compound  symmetry  method  remark  total magnetic moment per atom [Bohr magnetons per atom]
Ca2P2S6  C2/m  r2SCAN  -  0.00
Zn2Ti3O8  P63mc  r²SCANh  -  0.00
K2BeSe2  Ibam  r²SCAN+rVV10  -  0.00
Tb2Pt12Si7  P-3  r2SCAN  4f moments left out  0.00
lithium carbide  Immm  r2SCAN  -  0.00
Rh5Al2Si  Pbam  r2SCAN  -  0.00
Mg11Cd4BeTe16  I-42m  HSEsol  -  0.00
CuPdSe4  P2/c  r2SCAN  -  0.00
AlVO3  R3c  r²SCAN+rVV10  -  0.40
Ba2Mn2Bi2O  P63/mmc  r2SCAN  -  0.00
LaPd2Al10  Fmmm  MS2  -  0.00
Ga2Si2O7  P-1  r2SCAN  -  0.00
Ag2ZnSnS4  I-42m  r²SCAN+rVV10  -  0.00
ordered ZnSiAs0.5P1.5  C2  r²SCAN+rVV10  -  0.00
Na12Co4(CO3)4(PO4)3(SeO4)  P1  r²SCAN+U  the magnetic order is undecided  0.10
Mg3Nb6O11  P-3m1  PBEsol  -  0.00
Bi8CrSb3S16Br4  C2/m  r²SCAN+rVV10  -  0.00
pyrochlore samarium dititanate  -  r²SCAN+rVV10  4f moments left out  0.00
cesium hexafluorouranate(V)  R-3  r²SCAN+rVV10  the magnetic order is undecided  0.12
ZrTaN  P4/nmm  PBEsol  -  0.00
Li2NdZn4  I4/mmm  r²SCAN+rVV10  4f moments left out  0.00
Ta2CrB2  P4/mbm  r²SCAN+rVV10  -  0.00
Na8SnSb4  Fd-3m  r²SCAN+rVV10  -  0.00
CsMgTl11  C2/m  r²SCAN+rVV10  -  0.00
ZrFeP  Pnma  r2SCAN  -  0.00
Tl2SnSeS2  C2/m  r2SCAN  -  0.00
Li2IrIn  F-43m  r2SCAN  -  0.00
Hg6Cd  P4/mmm  r²SCAN+rVV10  -  0.00
Zn3Mn9O16  P-4m2  r2SCAN  the magnetic order is undecided  0.18
Ho6P5  C2/m  r²SCAN+rVV10  4f moments left out  0.00
RuIr2Si2  P-3m1  r2SCAN  -  0.00
AsTeSe  C2/m  rev-vdW-DF2  -  0.00